SCAN run on cubic Lu₂O₃ finished: formation energy = -3.84 eV per atom; vs experiment: formation enthalpy = -1878.2 kJ/mol (298.15 K)
vdW-DF3-opt2 run on LiV₃O₈ (P2₁/m, #11) finished: formation energy = -2.48 eV per atom